Fe7InAl4 [P-3m1] by HISS -> near-Fermi-level density of states (DOS, window half-width ≈ 0.4 eV) 0.243 states/eV per atom, electron spin polarization in an energy window around EF -28.93 %, largest local magnetic moment (spin contribution) 3.018 μ_B
Pd4CuAgSn2 [P4/nmm] by DFT-r2SCAN -> near-Fermi-level density of states (DOS, window half-width ≈ 0.4 eV) 0.380 states/eV per atom
GdCoPbSi2 [C2] by DFT-PBEsol -> near-Fermi-level density of states (DOS, window half-width ≈ 0.4 eV) 0.589 states/eV per atom, electron spin polarization in an energy window around EF -33.57 %, largest local magnetic moment (spin contribution) 6.923 μ_B, E − E(I4mm ordering) 5.044 meV/atom
HfTi2PdNi3As4 [Pm] by DFT-HSE06 -> near-Fermi-level density of states (DOS, window half-width ≈ 0.4 eV) 0.180 states/eV per atom